[r2SCAN] diamond-cubic germanium, vacancy–fluorine defect pair (V_Ge–F_i), at the measured lattice, charge +1, Cs symmetry (remark: the cell may be too small; may depend on the cell's size and k-points): F-Ge bond distance at the defect site = 1.828 Å, total spin magnetic moment = 0 μB